Computed values

- C2GeSi (space group P-4m2, no. 115): RPA@r²SCAN energy of mixing from SiC and GeC in the F-43m structure 4.966 meV/atom
- C4GeSi3 (space group P-43m, no. 215): DFT (LDA) energy of mixing from SiC and GeC in the F-43m structure 4.774 meV/atom